{"compound": "Ir3Si7", "space_group": "Im-3m", "system": "point defect V_Ir^{0}, 40-atom simulation cell, Ir-rich chemical potentials", "method": "SevenNet-0 (machine-learned potential)", "formation energy E_f [eV]": 2.63}
{"compound": "Ti2MoGa2", "space_group": "P4/mbm", "system": "(101) surface, 12.1 Å film", "method": "r2SCAN+SOC", "near-Fermi-level density of states (DOS, window half-width ≈ 0.2 eV) [states/eV per atom]": 0.643}